Computed values

Formula	Symmetry	Case	Functional	out-of-plane strain ε_⊥ for the (110) orientation [%]
RuNiAl3	I4mm	-2% biaxial strain in the (110) plane	GGA-PBE	1.326
MnSe	#119	biaxial ε_∥ = -2%, (110) plane	LDA	3.013
NaAlSi	#129	biaxial ε_∥ = +1%, (110) plane	GGA-PBE	-0.720
Na2BaNBr	P4/mmm	+2% biaxial strain in the (110) plane	GGA-PBEsol	-0.778
CoNiAl2	P4/mmm	-3.6% biaxial strain in the (110) plane	GGA-PBE	6.457
ZrO2	P42/nmc	-1.5% biaxial strain in the (110) plane	GGA-PBE	0.611
ZrAl3-type Pd3Tl	-	biaxial ε_∥ = +0.5%, (110) plane	GGA-PBEsol	-0.581
NaAgCl2	#123	biaxial ε_∥ = +2.4%, (110) plane	GGA-PBEsol	-1.809
Mg2CdHg2Te5	I-4m2	+1.5% biaxial strain in the (110) plane	LDA	-2.083
TaNbRu2	P4mm	+3% biaxial strain in the (110) plane	r²SCAN	-3.277
Hf2ZrNbO8	#115	biaxial ε_∥ = +1%, (110) plane	GGA-PBEsol	-0.495
HfZrSi2O8	#119	biaxial ε_∥ = -1.5%, (110) plane	GGA-PBEsol	1.791
BaSrHf2O6	P4/mmm	-0.8% biaxial strain in the (110) plane	GGA-PBEsol	0.544
LiBeAs	P4/nmm	+1.5% biaxial strain in the (110) plane	GGA-PBE	-1.444
KMgP	#129	biaxial ε_∥ = -4.5%, (110) plane	GGA-PBEsol	2.135
Al5P3As2	I-4m2	-2.25% biaxial strain in the (110) plane	r²SCAN	2.116